First-principles data

formation of SiCl(OH)3 and SiH3Cl from Cl2 and Si(OH)3(SiH3) in aqueous solution, 1 M undissociated species in pure water, implicit solvent only / PBE0-D3(BJ)/SMD//B3LYP-D4 (remark: checked against only a few measurements) / ΔG_rxn at 25 °C: -375.4 kJ mol⁻¹
conversion of Zn(OH)(OIn(OH)2(H2O))(H2O)2 into In(OH)3(H2O) and Zn(OH)2(H2O)2 by reaction with H2O in water, 1 M undissociated species in pure water, implicit solvent only / ωB97M-V/SMD//B3LYP-D4 (remark: checked against only a few measurements) / ΔG_rxn at 25 °C: 57.3 kJ mol⁻¹ / electronic reaction energy ΔE: 100.3 kJ mol⁻¹
aqueous reaction HF + [Si(OH)3(OGa(OH)3)]⁻ → Si(OH)4 + [GaF(OH)3]⁻, 1 M undissociated species in pure water, implicit solvent only / r²SCAN-D4/SMD//B3LYP-D4 (remark: checked against only a few measurements; the continuum hydrates HF too weakly; continuum solvation is poor at so high a charge) / ΔG_rxn at 25 °C: -33.3 kJ mol⁻¹
formation of SiF(CH3)3 and SiH3(NH2) from Si(CH3)3(NHSiH3) and HF in aqueous solution, 1 M undissociated species in pure water, implicit solvent only / LC-ωPBE-D3(BJ)/SMD//B3LYP-D4 (remark: checked against only a few measurements; the continuum hydrates HF too weakly) / ΔG_rxn at 25 °C: -78.2 kJ mol⁻¹
formation of CH3COOH and SnH3(OSiH3) from CH3C(O)OOH and SnH3(SiH3) in aqueous solution, 1 M undissociated species in pure water, implicit solvent only / PBE0-D3(BJ)/SMD//B3LYP-D4 (remark: checked against only a few measurements) / ΔG_rxn at 25 °C: -399.9 kJ mol⁻¹
aqueous reaction CH3COOH + Al(OH)2(OAl(OH)2(H2O))(H2O) → Al(OH)2(OC(O)(CH3))(H2O) + Al(OH)3(H2O), 1 M undissociated species in pure water, implicit solvent only / r²SCAN-D4/SMD//B3LYP-D4 (remark: checked against only a few measurements) / ΔG_rxn at 25 °C: 30.0 kJ mol⁻¹
formation of NH3 and SiCl(OH)3 from HCl and Si(OH)3(NH2) in aqueous solution, 1 M undissociated species in pure water, implicit solvent only / ωB97M-V/SMD//B3LYP-D4 (remark: checked against only a few measurements) / ΔG_rxn at 25 °C: -34.6 kJ mol⁻¹ / electronic reaction energy ΔE: -38.4 kJ mol⁻¹
formation of SiF3(OH) and SiH4 from HF and SiF2(OH)(SiH3) in aqueous solution, 1 M undissociated species in pure water, implicit solvent only / ωB97M-V/SMD//B3LYP-D4 (remark: checked against only a few measurements; the continuum hydrates HF too weakly) / ΔG_rxn at 25 °C: -144.2 kJ mol⁻¹ / electronic reaction energy ΔE: -139.3 kJ mol⁻¹
the aqueous reaction H2O2 + Zr(OH)3(OHf(OH)3) → Hf(OH)3(OOH) + Zr(OH)4, undissociated molecules at 1 mol/L in pure water, no explicit solvent / ωB97M-V/C-PCM//B3LYP-D4 (remark: checked against only a few measurements) / ΔG_rxn at 25 °C: -4.4 kJ mol⁻¹
formation of SiF3(OCH3) and H2SO4 from SiF3(CH3) and S(O)2(OH)(OOH) in aqueous solution, 1 M undissociated species in pure water, implicit solvent only / r²SCAN-D4/SMD//B3LYP-D4 (remark: checked against only a few measurements) / ΔG_rxn at 25 °C: -318.2 kJ mol⁻¹
conversion of Sc(OH)2(NHSc(OH)2(H2O))(H2O) into Sc(OH)2(NH2)(H2O) and Sc(OH)3(H2O) by reaction with H2O in water, 1 M undissociated species in pure water, implicit solvent only / ωB97M-V/SMD//B3LYP-D4 (remark: checked against only a few measurements) / ΔG_rxn at 25 °C: -48.1 kJ mol⁻¹ / electronic reaction energy ΔE: -24.0 kJ mol⁻¹
formation of CH3COOH and Si(OH)(AsH2)(SiH3)(OSiH3) from CH3C(O)OOH and Si(OH)(AsH2)(SiH3)2 in aqueous solution, 1 M undissociated species in pure water, implicit solvent only / ωB97M-V/C-PCM//B3LYP-D4 (remark: checked against only a few measurements) / ΔG_rxn at 25 °C: -526.5 kJ mol⁻¹
the aqueous reaction Si(OH)3(N(CH3)2) + H3PO4 → CH3(NHCH3) + Si(OH)3(OP(O)(OH)2), undissociated molecules at 1 mol/L in pure water, no explicit solvent / ωB97M-V/SMD//B3LYP-D4 (remark: checked against only a few measurements) / ΔG_rxn at 25 °C: -55.3 kJ mol⁻¹ / electronic reaction energy ΔE: -61.1 kJ mol⁻¹
aqueous reaction CH3COOH + Zn(OH)(OZn(OH)(H2O)2)(H2O)2 → Zn(OH)(OC(O)(CH3))(H2O)2 + Zn(OH)2(H2O)2, 1 M undissociated species in pure water, implicit solvent only / ωB97M-V/C-PCM//B3LYP-D4 (remark: checked against only a few measurements) / ΔG_rxn at 25 °C: 30.9 kJ mol⁻¹
formation of SiH3(NH2) and SiCl(OH)(NH2)2 from HCl and Si(OH)(NH2)2(NHSiH3) in aqueous solution, 1 M undissociated species in pure water, implicit solvent only / LC-ωPBE-D3(BJ)/SMD//B3LYP-D4 (remark: checked against only a few measurements) / ΔG_rxn at 25 °C: -38.7 kJ mol⁻¹
aqueous reaction HOOCCOOH + Si(OH)3(OAl(OH)2(H2O)) → Al(OH)2(OC(O)(C(O)(OH)))(H2O) + Si(OH)4, 1 M undissociated species in pure water, implicit solvent only / PBE0-D3(BJ)/SMD//B3LYP-D4 (remark: checked against only a few measurements) / ΔG_rxn at 25 °C: -7.6 kJ mol⁻¹
formation of GeHF2(GeH3) and GeH4 from HF and GeHF(GeH3)2 in aqueous solution, 1 M undissociated species in pure water, implicit solvent only / ωB97M-V/SMD//B3LYP-D4 (remark: checked against only a few measurements; the continuum hydrates HF too weakly) / ΔG_rxn at 25 °C: -42.8 kJ mol⁻¹ / electronic reaction energy ΔE: -34.3 kJ mol⁻¹
formation of ZrF3(OOH) and Zr(OH)4 from H2O2 and Zr(OH)3(OZrF3) in aqueous solution, 1 M undissociated species in pure water, implicit solvent only / ωB97M-V/SMD//B3LYP-D4 (remark: checked against only a few measurements) / ΔG_rxn at 25 °C: 8.0 kJ mol⁻¹ / electronic reaction energy ΔE: 20.0 kJ mol⁻¹
reaction CH3COOH + W(O)2(OH)(OW(O)2(OH)) → W(O)2(OH)(OC(O)(CH3)) + W(O)2(OH)2 in aqueous solution, 1 M undissociated species in pure water, implicit solvent only / ωB97M-V/C-PCM//B3LYP-D4 (remark: checked against only a few measurements) / ΔG_rxn at 25 °C: 30.6 kJ mol⁻¹
the aqueous reaction HF + [In(OH)3(NH2)]⁻ → NH3 + [InF(OH)3]⁻, undissociated molecules at 1 mol/L in pure water, no explicit solvent / r²SCAN-D4/SMD//B3LYP-D4 (remark: checked against only a few measurements; the continuum hydrates HF too weakly; continuum solvation is poor at so high a charge) / ΔG_rxn at 25 °C: -100.1 kJ mol⁻¹
formation of HCl and Si(OH)3(OSiH3) from HOCl and Si(OH)3(SiH3) in aqueous solution, 1 M undissociated species in pure water, implicit solvent only / ωB97M-V/C-PCM//B3LYP-D4 (remark: checked against only a few measurements) / ΔG_rxn at 25 °C: -467.1 kJ mol⁻¹
reaction between CH3COOH and SiF2(OH)(OSiH3) in aqueous solution giving SiF2(OH)(OC(O)(CH3)) and SiH3(OH), 1 M undissociated species in pure water, implicit solvent only / ωB97M-V/SMD//B3LYP-D4 (remark: checked against only a few measurements) / ΔG_rxn at 25 °C: 34.5 kJ mol⁻¹ / electronic reaction energy ΔE: 35.3 kJ mol⁻¹
aq. reaction forming Si(OH)4 plus In(OH)3(H2O) from H2O plus Si(OH)3(OIn(OH)2(H2O)), 1 M undissociated species in pure water, implicit solvent only / PBE0-D3(BJ)/SMD//B3LYP-D4 (remark: checked against only a few measurements) / ΔG_rxn at 25 °C: 12.9 kJ mol⁻¹
the aqueous reaction Br2 + Ga(OH)2(PH2)(H2O) → PH2Br + GaBr(OH)2(H2O), undissociated molecules at 1 mol/L in pure water, no explicit solvent / r²SCAN-D4/SMD//B3LYP-D4 (remark: checked against only a few measurements) / ΔG_rxn at 25 °C: -204.6 kJ mol⁻¹
the aqueous reaction H2O + SiF2(OH)(OSiH3) → SiH3(OH) + SiF2(OH)2, undissociated molecules at 1 mol/L in pure water, no explicit solvent / LC-ωPBE-D3(BJ)/SMD//B3LYP-D4 (remark: checked against only a few measurements) / ΔG_rxn at 25 °C: 3.1 kJ mol⁻¹
aqueous reaction HF + H15FSi10 (SMILES F[Si]12[SiH2][SiH]3[SiH2][SiH]([SiH2][SiH]([SiH2]3)[SiH2]1)[SiH2]2) → H16F2Si10 (SMILES F[Si]1(F)[SiH2][SiH]2[SiH2][SiH]([SiH3])[SiH2][SiH]([SiH2]2)[SiH2]1), 1 M undissociated species in pure water, implicit solvent only / LC-ωPBE-D3(BJ)/SMD//B3LYP-D4 (remark: checked against only a few measurements; the continuum hydrates HF too weakly) / ΔG_rxn at 25 °C: -69.6 kJ mol⁻¹
the aqueous reaction H3PO4 + Si(OH)3(CH2SiH3) → SiH3(CH3) + Si(OH)3(OP(O)(OH)2), undissociated molecules at 1 mol/L in pure water, no explicit solvent / r²SCAN-D4/SMD//B3LYP-D4 (remark: checked against only a few measurements) / ΔG_rxn at 25 °C: -92.0 kJ mol⁻¹
formation of SiF3(NH2) and Si(OH)4 from H2O and Si(OH)3(NHSiF3) in aqueous solution, 1 M undissociated species in pure water, implicit solvent only / PBE0-D3(BJ)/SMD//B3LYP-D4 (remark: checked against only a few measurements) / ΔG_rxn at 25 °C: -42.9 kJ mol⁻¹
aqueous-phase conversion of Sn(OH)3(OIn(OH)2(H2O)) and H3PO4 into P(O)(OH)2(OIn(OH)2(H2O)) and Sn(OH)4, 1 M undissociated species in pure water, implicit solvent only / DLPNO-CCSD(T)/CBS//B3LYP-D4 plus ωB97M-V/SMD solvation (remark: checked against only a few measurements) / ΔG_rxn at 25 °C: -40.7 kJ mol⁻¹
the aqueous reaction SiF(SiH3)3 + H2O → SiF(OH)(SiH3)2 + SiH4, undissociated molecules at 1 mol/L in pure water, no explicit solvent / PBE0-D3(BJ)/SMD//B3LYP-D4 (remark: checked against only a few measurements) / ΔG_rxn at 25 °C: -79.6 kJ mol⁻¹
the aqueous reaction H2O2 + Y(OH)2(OY(OH)2(H2O))(H2O) → Y(OH)2(OOH)(H2O) + Y(OH)3(H2O), undissociated molecules at 1 mol/L in pure water, no explicit solvent / ωB97M-V/SMD//B3LYP-D4 (remark: checked against only a few measurements) / ΔG_rxn at 25 °C: 26.4 kJ mol⁻¹ / electronic reaction energy ΔE: 34.8 kJ mol⁻¹
formation of Si(NH2)3(ONH2) and SiH3(NH2) from NH2OH and Si(NH2)3(NHSiH3) in aqueous solution, 1 M undissociated species in pure water, implicit solvent only / r²SCAN-D4/SMD//B3LYP-D4 (remark: checked against only a few measurements) / ΔG_rxn at 25 °C: -29.2 kJ mol⁻¹